| Formula | Space group | System | Theory | Remark | Result | lab value |
|---|---|---|---|---|---|---|
| MnFeB2 | Amm2 | (010) surface, 5.8 Å film | r2SCAN+rVV10 | - | work function 4.38 eV | - |
| Fr2TlRhF6 | Fm-3m, No. 225 | substitutional lead impurity at the thallium site, substituted fraction x = 1/4 | vdW-DF2 | doubtful: it includes the strain energy of another functional's geometry | substitutional energy 0.39 eV | - |
| Ag2ZnF5 | Cc, No. 9 | substitutional mercury impurity at the zinc site, substituted fraction x = 1/4 | PBEsol | - | mean dopant–neighbour distance over the 6 closest atoms 2.332 Å; relative change in volume per atom 4.380 % | - |
| HfSnGe2O8 | Cmmm | - | PBEsol | - | CBM effective mass 0.28 m0 | - |
| Zr5Sn3C | P63/mcm, No. 193 | neutral zirconium monovacancy (8-fold site), 36-site supercell | r2SCAN+SOC | doubtful: the average over energy may be far from the value at the Fermi level itself, and can even change the other way | electronic DOS in a window of about ±0.4 eV centered on the Fermi energy 0.522 states/eV per atom | - |
| Ru2Co3Ni2 | Cm, No. 8 | - | HSE06 | doubtful: it includes the strain energy of another functional's geometry | formation energy from the elements 0.08 eV atom⁻¹ | - |
| TiMnTe4 | P-3m1, No. 164 | neutral titanium on the tellurium site (next to 3 Mn), 24-site supercell | r2SCAN+rVV10 | doubtful | electronic DOS in a window of about ±0.4 eV centered on the Fermi energy 0.447 states/eV per atom; spin polarization near the Fermi level 27.06 %; net spin magnetisation per cell 11.84 μB; maximum spin magnetic moment on a single atom 3.713 μB | - |
| Ta4CN3 | P-6m2, No. 187 | - | PET-MAD-S 1.6 (machine-learned potential) | - | formation energy from the elements -1.15 eV atom⁻¹ | - |
| In3GaSe3S | - | freestanding sheet | HSE06 | - | calculated largest energy gap near the Fermi level 2.378 eV; calculated HOMO-LUMO gap 2.378 eV | - |
| AgInSeTe(11-20) slab | R3m, No. 160 | slab thickness = 4.4 Å | r²SCAN | - | VBM depth below vacuum 5.89 eV | - |
| Ga3BN2P2 | P3m1, No. 156 | neutral boron monovacancy, 32-site supercell | HSE12s | - | electronic DOS in a window of about ±0.4 eV centered on the Fermi energy 0.091 states/eV per atom | - |
| Cd7ZnS8 | Amm2 | Ga substituting for Cd (site 2 of 5), 1 in 14 | r2SCAN+SOC | doubtful: it includes the strain energy of another functional's geometry | substitutional energy 1.02 eV | - |
| Ag2Cu7Al3 | Imm2 | (010) surface, 11.1 Å film | HSE06 | doubtful | electronic DOS in a window of about ±0.2 eV centered on the Fermi energy 0.229 states/eV per atom | - |
| BaZrSiO5 | C2/c, No. 15 | neutral hydrogen at an interstitial site, 32-site supercell | r2SCAN+rVV10 | doubtful: differences from other cells or methods may come from unequal k-meshes, smearings or other settings | maximum spin magnetic moment on a single atom 0.552 μB | - |
| Sc2In10CN11 | P1, No. 1 | - | LDA | - | maximum spin magnetic moment on a single atom 0.380 μB | - |
| CoNi5Cu10 | Cmmm, No. 65 | - | r²SCAN | - | electronic DOS in a window of about ±0.4 eV centered on the Fermi energy 0.861 states/eV per atom; spin polarization near the Fermi level -34.63 %; maximum spin magnetic moment on a single atom 1.987 μB; mixing enthalpy with respect to Fmmm Ni3Cu5 and Fmmm Co3Cu5 7.673 meV per atom | - |
| Ti2VSi2 | P4/mbm, No. 127 | substitutional germanium impurity at the silicon site, substituted fraction x = 1/12 | r²SCAN | - | electronic DOS in a window of about ±0.4 eV centered on the Fermi energy 0.569 states/eV per atom | - |
| Pt3Pd7 | P-1, No. 2 | substitutional silver impurity at the palladium site (site 1 of 4), substituted fraction x = 1/21 | rMS-RPBEl | doubtful: it includes the strain energy of another functional's geometry | substitutional energy 0.13 eV | - |
| Cu10Sn3 | P63/m, No. 176 | substitutional bismuth impurity at the tin site, substituted fraction x = 1/6 | r²SCAN | - | electronic DOS in a window of about ±0.4 eV centered on the Fermi energy 0.237 states/eV per atom | - |
| copper indium disulfide (CuInS2) | Pnma, No. 62 | (110) facet, slab thickness = 9.2 Å | PBEsol | - | VBM depth below vacuum 5.60 eV | CuInS2 (I-42d): ionisation energy 5.05 eV |
| RuRh6Pd | P4/mmm | - | LDA | - | electronic DOS in a window of about ±0.4 eV centered on the Fermi energy 1.256 states/eV per atom | - |
| W3Mo2Si10 | I4/mmm, No. 139 | substitutional antimony impurity at the silicon site (site 2 of 5), 2.5% Sb doping | HSE06 | - | electronic DOS in a window of about ±0.4 eV centered on the Fermi energy 0.077 states/eV per atom | - |
| Cu3Au-type Pt3In | - | substitutional calcium impurity at the indium site, substituted fraction x = 1/8 | PBEsol | - | electronic DOS in a window of about ±0.4 eV centered on the Fermi energy 0.702 states/eV per atom | - |
| Tl2O2ClBr | Pmm2, No. 25 | freestanding sheet, 1-layer | LAK | doubtful: it includes the strain energy of another functional's geometry | formation energy from the elements -0.77 eV atom⁻¹ | - |
| V2NiCu(110) slab | P4/mmm, No. 123 | slab thickness = 5.3 Å | HSE06 | - | work function 4.08 eV | - |
| MnPt2Cu6 | C2/m | (100) surface, 21.0 Å film | LDA | not the ground state | electronic DOS in a window of about ±0.2 eV centered on the Fermi energy 0.415 states/eV per atom; spin polarization near the Fermi level -6.35 %; maximum spin magnetic moment on a single atom 3.478 μB | - |
| TiCoAl(001) slab | Cmcm, No. 63 | slab thickness = 8.0 Å | mBEEF | doubtful: it includes the strain energy of another functional's geometry | E_surf 2.14 J/m² | - |
| NbW2MoTe8 | P3m1 | neutral Mo-on-W antisite (site 1 of 2), 36-atom cell | OFR2 | - | electronic DOS in a window of about ±0.4 eV centered on the Fermi energy 0.324 states/eV per atom | - |
| OsInO4 | P21/c | - | r²SCAN | - | mean interatomic distance between indium and its 6 nearest neighbouring atoms 2.165 Å | - |
| CaRh2Al2(100) slab | P4/mbm, No. 127 | slab thickness = 3.7 Å | r2SCAN+rVV10 | doubtful: it includes the strain energy of another functional's geometry | E_surf 2.14 J/m² | - |
| SrPdTe | P-6m2 | neutral Te vacancy (site 2 of 2), 36-atom cell, from the pure elements | HSE06 | doubtful: it includes the strain energy of another functional's geometry | E_f 3.68 eV | - |
| TiW2 | Fd-3m, No. 227 | - | r²SCAN | - | electronic DOS in a window of about ±0.4 eV centered on the Fermi energy 0.466 states/eV per atom | - |